First-principles data

HISS gives Re substituting for Nb (12-fold site) in Nb5Te4 [I4/m] (1 in 25) a density of states within about 0.4 eV of the Fermi level of 0.271 states/eV per atom. r2SCAN gives NiRu$_6$Ta$_5$ [Immm, no. 71] a density of states within about 0.4 eV of the Fermi level of 0.624 states/eV per atom. HISS predicts that a neutral aluminum-on-gallium antisite defect (5-fold site) in Al$_4$AuBa$_2$Ga$_3$ [P$\bar{4}$m2, no. 115] (30-atom simulation cell) has a density of states within about 0.4 eV of the Fermi level of 0.286 states/eV per atom. HSE06 predicts that InMgZr$_2$ [P4/mmm, no. 123] has a density of states within about 0.4 eV of the Fermi level of 0.669 states/eV per atom. vdW-DF2 gives AsBiCd$_2$Cs$_2$ [P4mm, no. 99] a density of states within about 0.4 eV of the Fermi level of 0.127 states/eV per atom. HSE06 gives C$_5$Ta$_2$WZr$_2$ [Cm, no. 8] a density of states within about 0.4 eV of the Fermi level of 0.238 states/eV per atom. WC gives NiPd$_2$Zn [Fm$\bar{3}$m, no. 225] a density of states within about 0.4 eV of the Fermi level of 1.253 states/eV per atom, a spin polarisation near the Fermi level of -53.71 % and a largest spin moment on one atom of 0.547 μB. BEEF-vdW predicts that Ga substituting for Zn in Y3ZnN [Pnma] (1 in 8) (remark: doubtful: the average over energy may be far from the value at the Fermi level itself, and can even change the other way) has a density of states within about 0.4 eV of the Fermi level of 0.402 states/eV per atom. PBEsol predicts that CaSc$_2$Se$_4$Y [P2/m, no. 10] has a density of states within about 0.4 eV of the Fermi level of 0.488 states/eV per atom. PBEsol gives a neutral Cu vacancy in CsCuF3 [I4/mcm] (30-atom cell) a density of states within about 0.4 eV of the Fermi level of 0.301 states/eV per atom. HSE06 gives palladium-site gold in Heusler InPd$_2$Sc (on 1 of 16 sublattice sites) a density of states within about 0.4 eV of the Fermi level of 0.395 states/eV per atom. vdW-DF2 predicts that Al$_2$Au$_3$Ca$_2$Ga$_2$In [I2$_1$2$_1$2$_1$, no. 24] has a density of states within about 0.4 eV of the Fermi level of 0.412 states/eV per atom. r2SCAN predicts that Ti4CuGaN2 [P-6m2] has a density of states within about 0.4 eV of the Fermi level of 0.515 states/eV per atom. PBEsol predicts that indium-site cadmium in Hf$_6$In$_2$Pd [P$\bar{6}$2m, no. 189] (on 1 of 6 sublattice sites) has a density of states within about 0.4 eV of the Fermi level of 0.989 states/eV per atom. rev-vdW-DF2 gives titanium-site cadmium in CoSiTi [P$\bar{6}$2m, no. 189] (on 1 of 9 sublattice sites) (remark: doubtful: the average over energy may be far from the value at the Fermi level itself, and can even change the other way) a density of states within about 0.4 eV of the Fermi level of 0.740 states/eV per atom. HSE06 predicts that a neutral silver-on-tin antisite defect (4-fold site) in Ag$_4$Ba$_2$GeSn$_3$ [P$\bar{4}$m2, no. 115] (30-atom simulation cell) has a density of states within about 0.4 eV of the Fermi level of 0.408 states/eV per atom. HSE06 predicts that platinum-site gold (6-fold site) in Ba$_3$Ga$_2$Pt$_7$ [C2/m, no. 12] (on 1 of 21 sublattice sites) has a density of states within about 0.4 eV of the Fermi level of 0.301 states/eV per atom. r2SCAN gives a two-dimensional crystal of Hf$_2$S$_4$SeTa$_2$Te$_3$ a density of states within about 0.4 eV of the Fermi level of 0.398 states/eV per atom and an energy of mixing from HfTaS2Se2 and HfTaS2Te2 as such sheets of 0.874 meV/atom. mBEEF gives As$_2$CrHf [P$\bar{3}$m1, no. 164] a density of states within about 0.4 eV of the Fermi level of 0.415 states/eV per atom and a largest spin moment on one atom of 3.275 μB. r2SCAN+D3(BJ)-ATM predicts that sulfur-site nitrogen (site 2 of 4) in Hf$_2$S$_2$SeTe [P1, no. 1] (on 1 of 8 sublattice sites) has a density of states within about 0.4 eV of the Fermi level of 0.220 states/eV per atom. r2SCAN predicts that a neutral missing titanium atom in C$_5$Hf$_2$NbTi$_2$ [R$\bar{3}$m, no. 166] (40-atom simulation cell) has a density of states within about 0.4 eV of the Fermi level of 0.229 states/eV per atom. r2SCAN+rVV10 gives a neutral S vacancy (next to 3 Ta) in HfTaS2Te2 [P3m1] (24-atom cell) a density of states within about 0.4 eV of the Fermi level of 0.330 states/eV per atom. LDA gives a neutral missing ruthenium atom in Ru$_2$Si$_2$Zr [I4/mmm, no. 139] (25-atom simulation cell) a density of states within about 0.4 eV of the Fermi level of 0.483 states/eV per atom. PBEsol predicts that Rh2In9 [P21/c] has a density of states within about 0.4 eV of the Fermi level of 0.344 states/eV per atom.